gas-phase ligand exchange Rh(C2H4)2(acac) + GeH4 → RhH(C2H4)2 + GeH3OC(CH3)(CHC(CH3)(O)), acac: acetylacetonate | ωB97X-D3(BJ) | interatomic distance R(Rh-H) of the newly created bond in the first product 1.50 Å | MBO of the newly formed Rh–H bond in product 1 0.97 | Hirshfeld stockholder charge on the first product's rhodium atom 0.31 e | interatomic distance R(Ge-O) of the newly created bond in the second product 1.83 Å | Ge–O Mayer bond order in the second product (new bond) 0.93 | partial atomic charge of germanium in the second product (Hirshfeld method) 0.37 e